First-principles data

[LAK on r2SCAN geometries] amorphous InGaZnO4 of low density (4.75 g/cm³), Ga atom (bonded to 4 O at 1.81 to 1.90 Å) (the lower in coupling of 2 such), defect-free, quenched sample 1 (remark: such values missed their lab check; a learned potential made the glass): quadrupole coupling C_Q of ⁷¹Ga = -18.5 MHz